r²SCAN run on Re8OsPt (space group Pm, monoclinic) finished: reflectance at a wavelength of 58.4 nm from time-dependent density functional theory = 45.8 %, reflectance at a wavelength of 30.4 nm from time-dependent density functional theory = 0.45 %, TDDFT absorption depth at 58.4 nm = 3.9 nm, TDDFT absorption depth at 30.4 nm = 29.0 nm
r²SCAN+U run on WO3 (space group P21/c, monoclinic) (remark: without LO-TO splitting) finished: maximum zone-center phonon frequency (no LO-TO splitting) = 1072 cm⁻¹
r²SCAN run on Fe4CoNi (space group P3m1, trigonal) finished: modulus of rigidity (G) = 95 GPa, E = 244 GPa
r²SCAN run on CoAl5Te3O18 (103) (space group P42nm, tetragonal), spin-restricted finished: γ_surf = 1.6 J/m²
HSE06 run on Ga3SiAsTeSe2 (space group P3m1, trigonal) finished: calculated lowest direct bandgap = 1.34 eV
Meep, on r²SCAN run on Nd3CuO (space group Cmcm, orthorhombic) finished: ER of the wire-grid polarizer (WGP) at 365 nm = 18.9 dB, transmission of the wire grid at 365 nm = 64 %
r²SCAN, of the electrons alone, at long wavelengths run on TiSnO4 (space group Cmmm, orthorhombic) finished: optical anisotropy Δn = 0.293, n = 2.289
r²SCAN run on CaTi2SnO6 (space group P21/m) finished: modulus of rigidity (G) = 76 GPa, E = 197 GPa